First-principles data

Calculations on F at an interstitial site neighboring F at an interstitial site in wurtzite GaN (charge -1, spin 1/2, about Cs symmetry, nucleus: Ga with 4 N at 1.90 to 1.97 Å, 1.9 Å from the atom with the most spin, mean of 2 alike) with r2SCAN on HSE06 geometries (remark: the sign means little, as η is near 1) yield a quadrupole coupling eQVzz/h of ⁶⁹Ga of 20.6 MHz.